{"compound": "Ge on Si's site near the interface of pseudomorphic Si0.5Ge0.5 on Si(001)", "system": "0.7 Å on the Si side of interface 1, site with 1 Ge and 3 Si bonded neighbours", "method": "DFT-r2SCAN", "remark": "one site in one model; shallow levels aren't counted", "q (E_VBM ≤ E_F ≤ E_CBM, Si₀.₅Ge₀.₅) [e]": 0.00}
{"compound": "SiO₂ on Si₀.₅Ge₀.₅(001) coherently strained to Si", "system": "Si dangling bond (backed by two Si and one Ge, a centre of the Pb family) with added OH near the interface, 0.9 Å deep in Si₀.₅Ge₀.₅, measured from interface 1", "method": "DFT-HSE06", "remark": "one site in one model; shallow levels aren't counted; a lower structure may be missing; includes a wider rearrangement of the stack", "q (E_VBM ≤ E_F ≤ E_CBM, Si₀.₅Ge₀.₅) [e]": 0.00}
{"compound": "Si dangling bond (backed by one Ge, one O and one Si) with Sb in place of the Si near the interface of HfO2/SiO2 on Si0.5Ge0.5(001) strained to Si", "system": "0.6 Å into Si₀.₅Ge₀.₅ from interface 1 (top (001) face of Si₀.₅Ge₀.₅, in contact with SiO₂)", "method": "HISS", "remark": "one site in one model; shallow levels aren't counted", "q (E_VBM ≤ E_F ≤ E_CBM, Si₀.₅Ge₀.₅) [e]": 0.00}